First-principles data

We ran r²SCAN on a Ga atom (with a share of the trapped electrons; neighbours O at 1.88, 1.93 and 1.94 Å; nearest metal Zn at 2.40 Å; 1.53 Å from the defect) at an O vacancy holding one H (charge -1; as H on metal; the missing O was bonded to 2 In and 1 Zn; nearest metals Zn at 1.4 Å, Ga at 1.5 Å, In at 2.4 Å, Zn at 2.9 Å and Zn at 3.5 Å) in amorphous phase of InGaZnO4 (3 K/ps quench) (remark: not checked against measurements; a learned potential made the glass; metals trap two of the electrons, and in HSE06 such forms are almost never as stable as charge +1; without the cell's charged background, about 0.2 eV higher per unit of positive charge; with the core hole its sign may differ) and found that its Ga 1s XPS binding energy shift (initial-state approximation) referenced to the mean of all Ga sites in the defect-free film is 0.01 eV and its initial-state gallium 1s core-electron binding energy minus that of the same atom without the defect is 0.18 eV.